We ran HSE on a N_S center in stannite-type Cu₂S₄SnZn and found that its transition level above valence band (0/-1) is 0.51 eV and its transition level below conduction band (0/-1) is 0.65 eV.
When an Al_Ti center in α-BrNTi [#59] is calculated with HSE, the transition level above valence band (+3/-1) is 0.52 eV and the transition level below conduction band (+3/-1) is 1.08 eV.
When F on N's site in Sr2NF [Fd-3m] is calculated with r²SCAN with HSE06 band edges (remark: further charges may be stable), the transition level above valence band (+2/0) is 1.85 eV and the transition level below conduction band (+2/0) is 0.60 eV.
When a Va_Bi center in cubic antiperovskite BiCa₃N is calculated with HSE (remark: further charges may be stable), the transition level above valence band (+2/+1) is 0.09 eV, the transition level below conduction band (+2/+1) is 0.96 eV, the transition level above valence band (+1/0) is 1.05 eV and the transition level below conduction band (+1/0) is 0.00 eV.
We ran DD-RSH-CAM on Li on Ca's site in CaAlO(BO3) [Ccc2] (remark: further charges may be stable) and found that its transition level above valence band (+1/0) is 2.66 eV and its transition level below conduction band (+1/0) is 6.58 eV.
We ran HSE on a Teᵢ center in trigonal Te [#152] and found that its transition level above valence band (+2/0) is 0.11 eV and its transition level below conduction band (+2/0) is 0.49 eV.
When a Hᵢ center in BiLaPd [#216] is calculated with HSE (remark: further charges may be stable), the transition level above valence band (+1/-1) is 0.04 eV and the transition level below conduction band (+1/-1) is 0.43 eV.
We ran r²SCAN with HSE06 band edges on Ti on Hf's site in HfTi3O8 [P-1] and found that its transition level above valence band (+2/0) is 0.72 eV and its transition level below conduction band (+2/0) is 3.34 eV.